First-principles data

* Mg₃B₂N₄ in P4₂/mcm: r2SCAN meta-GGA volume 14.8 Å³ per atom
* CaO₂ in Pnma: r2SCAN meta-GGA density 3.20 g/cm³, energy above competing phases 28 meV/atom, cohesive energy 4.72 eV/atom [lab value: CaO2 (I4/mmm): density = 3.23 g/cm³]
* tetragonal TlInSe₂, element: Tl: a learned potential, harmonic, on a structure that the potential relaxed and DFT didn't lowest optical phonon at Γ (negative if imaginary) by a learned potential 24 cm⁻¹, highest phonon at Γ without the LO shift by a learned potential 240 cm⁻¹, lowest phonon among the waves that double the cell (negative if imaginary) by a learned potential 17 cm⁻¹, most imaginary phonon (negative, or 0 if there is none) by a learned potential 0 cm⁻¹, top of the phonon spectrum by a learned potential 240 cm⁻¹, mean phonon frequency by a learned potential 108 cm⁻¹
* RbTaTe3 in P63/mmc: r2SCAN meta-GGA ratio of the density of states at the Fermi level to its mean on the emptier side 0.57, mean density of states on the emptier side 0.59 per eV per atom
* LiTaF₆ in Fm3̄m: HSE06 hybrid DFT formation energy -3.39 eV per atom
* EuO(OH) in Pmn2₁: r2SCAN meta-GGA formation energy -2.38 eV per atom
* Cs₂LiYP₂ in P4̄m2: r2SCAN meta-GGA computed least direct gap 1.99 eV
* KAg₂TaS₄ in I4̄2m: HSE06 hybrid DFT computed band gap 1.79 eV